film of largely disordered HfMg on a-HfO2, with 7 interfacial O atoms per nm²
functional: r²SCAN
remark: a learned potential made the glass
work function of the parted electrode: 3.731 eV